Simulation summary

According to DFT (PBEsol), Al2B3N2P3 (space group Cm) has a computed energy gap of 0.0 eV.

According to SevenNet-0 (machine-learned potential), a 2D slab of beta-Nb3Br8 (1 monolayer) (remark: doubtful: it includes the strain energy of another functional's geometry) has a heat of formation of -1.0 eV atom⁻¹.

At the DFT (PBE) level, the (010) surface of HfNbN2 (space group C2/m) (4.6 Å film) shows a work function of 3.8 eV.

According to DFT (PBE), a (11-20)-oriented CaV2As2 surface (space group P-3m1) (thickness t = 7.9 Å) has a computed energy gap of 0.0 eV.

According to MACE-MPA-0+D3(BJ) (machine-learned potential), AlInGa4Sb6 (space group Cm) has a Hill-averaged shear modulus G_H of 24.01 GPa, a modulus of elasticity (Hill average) of 62.64 GPa, a maximum phonon frequency at Γ (simulation cell) of 299.5 cm⁻¹ and an E_mix (ref. InGa2Sb3 and AlGa2Sb3, both Imm2) of 2.231 meV/atom.

At the DFT (PBEsol) level, the (001) surface of rock-salt HfN (space group Fm-3m) (9.0 Å film) shows a mean nearest-neighbor separation of 2.184 Å, a distance between the top and bottom atomic planes of the slab of 6.854 Å and a closest atom–atom distance of 2.112 Å.

According to DFT (PBE), a (11-20)-oriented Sn2GeSeTe2 surface (space group P3m1) (thickness t = 6.5 Å) has a conduction band minimum below the vacuum level of 4.2 eV.

According to PBE+D3(BJ), a sheet of epsilon-GaTe (space group P-6m2) (1 layer) has an E_vac − E_VBM of 5.3 eV. In experiments on GaTe (C2/m), the ionisation energy is 4.95 eV.

According to DFT (PBE), a neutral In vacancy (V_In) in ScInAlN3 (space group P3m1) (supercell size: 24 atoms, reference: pure elements) has a formation energy of 3.9 eV.

According to DFT (PBEsol), a (110)-oriented ScTaRu2 surface (space group Fm-3m) (thickness t = 11.1 Å) has a mean nearest-neighbor separation of 2.636 Å, a distance between the top and bottom atomic planes of the slab of 9.408 Å and a closest atom–atom distance of 2.567 Å.

At the PET-MAD-S 1.6 (machine-learned potential) level, In replacing Si (In_Si) (site 1 of 3) in ordered Si0.5Ge0.5 (space group Imm2) (substituted fraction x = 1/15) shows a substitution energy of 0.6 eV.

According to DFT (PBE), a (100)-oriented LaCuOTe surface (space group P4/nmm) (thickness t = 6.3 Å) has a computed minimum direct band gap of 0.846 eV. In the lab, bulk LaCuOTe (P4/nmm) shows a band gap of 2.31 eV (298 K, bulk).